Within r2SCAN+rVV10, the reaction Ge-O-H* + GaMe3 → Ge-O-GaMe2* + CH4 (next cycle's ligand exchange; following O-H* + GeCl4 → O-GeCl3* + HCl and then O-GeCl3* + H2O → O-GeCl2(OH)* + HCl and then O-GeCl2(OH)* + H2O → O-GeCl(OH)2* + HCl and then O-GeCl(OH)2* + H2O → O-Ge(OH)3* + HCl; the grafted Ge is bonded to one O of the surface) on OH-terminated α-cristobalite SiO$_{2}$(101) with 4.9 OH nm⁻² as single silanols (cell area 1.63 nm²) is found to have a highest occupied level of the slab relative to the vacuum level after the reaction and removal of any gaseous product of -7.08 eV, an E$_{LUMO}$ of the reacted slab vs. vacuum (any gas-phase product removed) of -1.59 eV and a Δμ$_{⊥}$ per cell after the step vs. the surface before it (positive outward, any gas product removed) of 0.11 e Å.

An O atom (bonded to 3 Ga; 2.38 Å from the defect) at interstitial H (charge -1; as H on metal; nearest metals Ga at 1.6 Å, Ga at 1.7 Å, Ga at 2.8 Å, Ga at 3.0 Å and Ga at 3.1 Å) in non-crystalline Ga-Zn oxide of metal composition Ga:Zn = 5:1 was studied in LAK on r2SCAN geometries (remark: such values missed their lab check; a learned potential made the glass; usually not the lowest form at this charge), where its nuclear quadrupole coupling constant C_Q of ¹⁷O equals 4.73 MHz.

the breaking of the Si-N bond of the SiN_x model cluster Si(OH)$_{2}$F-NHSiH$_{3}$ by the H$_{3}$PO$_{4}$/H$_{3}$O⁺ pair in water (associative route in 1 M pre-associated etchant with 3 extra explicit solvent waters) was studied in ωB97M-V/SMD//B3LYP-D4 (remark: this method missed its lab check; ωB97M-V's Si-N barriers are far below those from measured etch rates), where its activation free energy at 25 °C (largest rise from the reactants or any earlier minimum) equals 28.2 kJ mol⁻¹ and its log10 of the reaction rate per bond in 1/s from the Eyring equation at 25 °C with the preassociated etchant complex at 1 M equals 7.8.

Within B2GP-PLYP-D3(BJ)//ωB97X-D3(BJ), the gas-phase dissociation CrCp(CO)(NO) → CrCp(CO) + NO (remark: not checked against measurements) is found to have a D_0 of 1.43 eV.

N on B's site next to O on N's site in h-BN (P63/mmc) (at the measured lattice, charge 0, spin 1/2, about Cs symmetry) was studied in PBEsol on HSE06 geometries, where its integrated spin density summed over all B sites equals 0.19 electrons, its integrated spin density summed over all N sites equals 0.78 electrons and its integrated spin density summed over all O sites equals 0.03 electrons.

Within RPBE, Al$_{3}$Ta (I4/mmm) (tI8 D0₂₂, shear loading on (110) toward [1$\bar{1}$0], all other stresses relaxed) is found to have a shear force per unit deformed area at 1.4% shear strain of 1.04 GPa, a shear force per unit deformed area at 3.5% shear strain of 2.59 GPa, a shear force per unit deformed area at 7% shear strain of 5.08 GPa, a shear force per unit deformed area at 10.5% shear strain of 7.23 GPa and a shear force per unit deformed area at 14% shear strain of 8.82 GPa.

Within DFT-r2SCAN, sulfur-site bismuth in Zn$_{4}$SeS$_{3}$ (P$\bar{4}$3m) (ordered alloy) (remark: this charge state isn't settled) is found to have a nearest-neighbour distance d$_{NN}$ of Bi (neighbour: Se), charge +5 of 2.63 Å and an off-center displacement of Bi (charge state +5) of 1.77 Å.

an O vacancy with added N near the Al$_{2}$SiO$_{5}$/GaN(0001) interface (interface 1, GaN (0001) (Ga face)/amorphous Al$_{2}$SiO$_{5}$, d = 0.8 Å into the Al$_{2}$SiO$_{5}$) was studied in DFT-HSE06 (remark: one site in one model; a metastable level; this method missed its lab check), where its thermodynamic charge transition level ε(+2/+1) referenced to the GaN valence band maximum equals 1.73 eV and its thermodynamic charge transition level ε(+1/0) referenced to the GaN valence band maximum equals 0.78 eV.

An O atom (neighbours Zn at 1.87 Å (which has 3 O), Zn at 1.98 Å (4 O), Zn at 2.04 Å (4 O), Zn at 2.07 Å (5 O); 2.93 Å from the defect) at an O vacancy (charge +2; the missing O was bonded to 2 Ga and 1 Zn; nearest metals Ga at 1.4 Å, Zn at 2.2 Å, Ga at 2.5 Å, Zn at 2.7 Å and Zn at 2.8 Å) in a-InGaZnO (In:Ga:Zn = 2:1:3) was studied in r2SCAN ΔSCF (remark: not checked against measurements; a learned potential made the glass; includes a lasting rearrangement of the glass; without the cell's charged background, about 0.2 eV higher per unit of positive charge), where its O 1s chemical shift in binding energy, referenced to the average of all O sites in the defect-free film equals 0.68 eV.

an extra Co atom in amorphous Zn2SiO4 (mean over cells' lowest sites) was studied in r2SCAN+rVV10 on r2SCAN geometries (remark: not checked against measurements; a learned potential made the glass; charge or spin leaves the guest in some cells), where its transition level ε(2+/0) measured from the VBM equals 2.25 eV.

The reaction SiCl4 → SiCl3* + Cl* (dissociative adsorption) on clean (0001) surface of Co (0.84 nm² supercell) was studied in rev-vdW-DF2//r2SCAN+rVV10 (remark: not checked against measurements; other bonds change too), where its reaction energy with the separated reactants as the zero of energy, to the product equals -2.00 eV.

A C atom (in C3H9OSi; bonded to 3 H and Si; one of 3 alike) of reacted SiMe3(OH) (split into C3H9OSi (on Zr) and H (on O)) on clean m-ZrO$_{2}$($\bar{1}$11) (at a coverage of 0.75/nm²) was studied in r2SCAN+rVV10 (remark: other products may be lower), where its d_C-H equals 1.09 Å, its d_C-Si equals 1.87 Å and its vertical offset Δz from the highest non-H atom of the pre-adsorption surface equals 3.4 Å.

model 2 of the a-HfO$_{2}$/a-SiO$_{2}$ interface with a nearby O vacancy and added H (depth in a-HfO$_{2}$ = 1.0 Å, relative to interface 1) was studied in DFT-r2SCAN (remark: one site in one model; the passivant doesn't stay bonded at the defect; a nearby site is lower; a lower state of another sort isn't counted; its depth differs with its charge; the same calculation in HSE06 missed its lab check), where its (+3/+1) charge transition level above the a-HfO$_{2}$ VBM equals 1.96 eV.

Within rev-vdW-DF2, the surface step SiIN(C(CH$_{3}$)(NCH$_{3}$))(CH$_{3}$)* → SiN(C(CH$_{3}$)(NCH$_{3}$))(CH$_{3}$)* + I* on the Ni/Si-terminated NiSi(010) surface (axes b < a < c) (remark: not checked against measurements) is found to have a reaction energy with each species adsorbed separately of -0.29 eV.

An In atom (bonded to 5 O and 1 H; to 5 O without the defect; 1.88 Å from the defect) at interstitial H (charge -1; as H on metal; nearest metals In at 1.8 Å, In at 1.9 Å, In at 3.0 Å, In at 3.1 Å and In at 3.1 Å) in non-crystalline In-Ga oxide of metal composition In:Ga = 3:1 was studied in DFT-r2SCAN (remark: not checked against measurements; a learned potential made the glass; usually not the lowest form at this charge; without the cell's charged background, about 0.2 eV higher per unit of positive charge; with the core hole its sign may differ), where its In 1s binding energy shift in the initial-state approximation, relative to the In mean in the pristine film equals -0.15 eV and its initial-state In 1s core-level binding energy shift relative to the same atom in the defect-free structure equals -0.27 eV.

wurtzite-type ZnS with calcium substituted on 33.3% of the cation sites (unstressed, disorder represented by a single Zn$_{32}$Ca$_{16}$S$_{48}$ quasirandom cell) was studied in DFT-HSE06 (remark: not checked against measurements), where its cell parameter a equals 4.084 Å and its unit-cell edge c equals 6.357 Å.

OH adsorbed on AlN(10-10), with one NH2 on each top Al and one H on each top N (coverage 1.08 per nm², intact) was studied in RPBE-D3//r2SCAN+rVV10 (remark: not checked against measurements), where its adsorption energy, negative when adsorption is favourable equals -1.07 eV.

Within DD-r2SCAN, a magnesium vacancy in B1 MgO (M$_{tot}$ = 1 μ_B at q = -1, M$_{tot}$ = 0 μ_B at q = -2) (remark: such values missed their lab check) is found to have an emission FWHM at 0 K for electron capture in charge state -1 of 0.78 eV and a PL FWHM (0 K, hole capture, initial charge -2) of 0.61 eV.

Within PW6B95-D3(BJ)//ωB97X-D3(BJ), the vapor-phase conversion of HfH$_{2}$F$_{2}$ and SiH$_{4}$ into HfH$_{3}$F and SiH$_{3}$F by exchange of ligands (remark: not checked against measurements; the saddle lies below the separated products) is found to have an enthalpy barrier at 298 K with respect to the free reactants on the singlet potential energy surface of 91.4 kJ mol⁻¹.

The reaction O-H* + O-Ti(OH)3* → (O)2Ti(OH)2* + H2O (condensation; following O-H* + TiCl4 → O-TiCl3* + HCl and then O-TiCl3* + H2O → O-TiCl2(OH)* + HCl and then O-TiCl2(OH)* + H2O → O-TiCl(OH)2* + HCl and then O-TiCl(OH)2* + H2O → O-Ti(OH)3* + HCl; the grafted Ti is bonded to two O of the surface) on hydroxylated anatase TiO$_{2}$(001) with 4.7 terminal OH/nm² (1.28 nm² supercell) was studied in r2SCAN+rVV10 (remark: not checked against measurements), where its forward reaction barrier, E$_{a}$,fwd equals 0.41 eV and its reverse activation energy from the adsorbed products equals 0.08 eV.

Within r2SCAN+rVV10, an isolated slab with 8 metal-atom layers built from bulk P21/c Hf$_{0.5}$Zr$_{0.5}$O$_{2}$ in the ($\bar{1}$01) orientation (Hf and Zr on alternating planes, each surface covered with 1 NH$_{3}$ per 35 Å² cell) (remark: not checked against measurements) is found to have a mean Bader charge q$_{B}$ of surface NH$_{3}$ ligands bound to 1 metal centre of 0.05 e.

An In atom (neighbours O at 2.05, 2.12, 2.15 and 2.22 Å; H at 1.89 Å; nearest metal In at 3.13 Å; 1.89 Å from the defect) at an O vacancy holding one H (charge +1; as H on metal; the missing O was bonded to 3 In and 1 Zn; nearest metals In at 2.0 Å, Zn at 2.2 Å, In at 2.2 Å, In at 2.7 Å and Zn at 3.3 Å) in non-crystalline In-Zn oxide of metal composition In:Zn = 2:1 was studied in HSE06 on r2SCAN geometries (remark: such values missed their lab check, which had only other elements; a learned potential made the glass; the sign means little, as η is near 1), where its C_Q (e²qQ/h) of ¹¹⁵In equals 159 MHz and its asymmetry η$_{Q}$ of the quadrupole coupling tensor equals 0.91.

interstitial O near the Si(001)/HfO$_{2}$ interface (0.7 Å into the Si from interface 1, the upper (001) face of Si against HfO2, bonded to 2 Hf + 1 Si at charge 0, bonded to 3 Hf at charge -2) was studied in DFT-HSE06 (remark: one site in one model; one charge is only metastable; includes a wider rearrangement of the stack; the defect moves or rebonds away from this site; not converged with the cell's size; its depth differs with its charge; this method missed its lab check; includes rebonding), where its configuration coordinate displacement ΔQ for the 0/-2 transition equals 22.4 amu^½ Å.

The ligand transfer F* + HBr → Br* + HF, which hands Br to a top In atom (originally bonded to 6 F) on (01$\bar{1}$2) InF$_{3}$ (1.17 nm² supercell) was studied in RPBE//r2SCAN+rVV10 (remark: not checked against measurements), where its initial-state adsorption energy E$_{ads}$ (negative values indicate binding) equals 0.12 eV, its net reaction energy including product desorption, relative to the separated reactants equals -0.37 eV, its ΔE from separated reactants to adsorbed products, prior to desorption equals -0.67 eV and its energy of the desorbed gaseous product relative to its adsorbed state equals 0.30 eV.

loss of one F atom from adsorbed SiF$_{3}$N(CH$_{3}$)$_{2}$ to the surface, forming SiF$_{2}$N(CH$_{3}$)$_{2}$* and F*, on Si-terminated CoSi$_{2}$(111) was studied in harmonic transition-state theory on RPBE//rev-vdW-DF2 (remark: the saddle is mainly another motion than the bond's breaking), where its log10 of the reactive sticking coefficient at 300 °C equals -16.6.

F on O's site in amorphous InGaZnO4 (at an O site originally bonded to Ga at 1.89 Å, Zn at 2.02 Å, In at 2.18 Å) was studied in HISS (remark: a learned potential made the glass; not checked against measurements; one site in one model), where its Fermi level, counted upwards from the conduction band minimum, at which the ion takes two electrons and parts into a neutral O vacancy and a distant ion (charge +1) equals 0.53 eV.

Within rev-vdW-DF2, the TS for inward diffusion of Cl into Si-terminated tetragonal WSi$_{2}$(112) (1.2 Cl atoms/nm² coverage, between the energetically preferred surface site and the preferred site 2.15 to 4.3 Å below the surface) (remark: rough, as the saddle is mainly a motion of other atoms; the saddle leads to a state with a displaced host atom) is found to have a smaller of the two chlorine normal-mode frequencies transverse to the reaction path with the host immobilized of 249 cm^-1 and a larger of the two chlorine normal-mode frequencies transverse to the reaction path with the host immobilized of 286 cm^-1.

Within PBEsol ΔSCF on HSE06 geometries, an O atom (bonded to 1 H at 0.98 Å, 1 Zn at 1.95 Å and 1 Hf at 2.15 Å; bonded to the added H; 0.2 Å into the amorphous HfO2 from the interface) at an O vacancy with added H (charge +3; 1.0 Å into the amorphous HfO2 from the interface) in a stack of amorphous HfO2 on amorphous InGaZn4O7 (remark: atoms' shifts narrowly missed their lab check; one small model of the interface; includes a wider rearrangement of the stack; atoms move off their sites; the passivant doesn't stay bonded at the defect) is found to have an O 1s BE shift vs. the same atom without the defect of 2.08 eV, an initial-state O 1s binding energy shift relative to the same atom in the defect-free structure of 1.37 eV and a final-state component of the O 1s CLS vs. the same atom in the defect-free cell of 0.71 eV.

An O atom (bonded to 1 In and 3 Zn; 2.89 Å from the defect) at interstitial H (charge -1; as a hydroxyl; nearest metals Zn at 2.2 Å, Zn at 2.2 Å, Zn at 2.6 Å, In at 2.7 Å and In at 2.9 Å) in non-crystalline In-Zn oxide of metal composition In:Zn = 1:2 was studied in HSE06 on r2SCAN geometries (remark: such values missed their lab check; a learned potential made the glass; it may ionize in a larger cell; metals trap two of the electrons, and in HSE06 such forms are almost never as stable as charge +1), where its nuclear quadrupole coupling constant C_Q of ¹⁷O equals -2.50 MHz.

An O atom (bonded to 2 Ga and 1 Zn; 3.48 Å from the defect) at interstitial H (charge -1; as a hydroxyl; nearest metals Zn at 2.2 Å, Zn at 2.5 Å, Ga at 2.5 Å, Ga at 2.7 Å and Ga at 2.7 Å) in non-crystalline Ga-Zn oxide of metal composition Ga:Zn = 2:1 was studied in LAK on r2SCAN geometries (remark: such values missed their lab check; a learned potential made the glass; the structure isn't a minimum in HSE06; metals trap two of the electrons; includes a lasting rearrangement of the glass), where its nuclear quadrupole coupling constant C_Q of ¹⁷O equals 4.83 MHz.

Within rev-vdW-DF2, the band of the antisymmetric C-H stretch of CH2 bonded to C and three Mo (one mode per cell) at the reacting site after the step ZnEt2 → ZnEt* + Et* on bare Mo(110) (1.1 nm² cell) (remark: such values missed their lab check in r2SCAN+rVV10; the product may have lower forms) is found to have a harmonic wavenumber of 2596 cm^-1.

Within LAK on r2SCAN geometries, an O atom (bonded to 1 Ga and 2 Zn at 1.78 to 1.92 Å) in non-crystalline Ga-Zn oxide of metal composition Ga:Zn = 1:1 (pristine, quenched model 4) (remark: such values missed their lab check; a learned potential made the glass; the sign means little, as η is near 1) is found to have a nuclear quadrupole coupling constant C_Q of ¹⁷O of -3.40 MHz.